DFT results

Compound; Space group; Theory; Mean longitudinal polar phonon [meV]
CaYCuSe2S; Cmcm; r2SCAN; 29
BiScF6; R-3, rhombohedral; r2SCAN; 58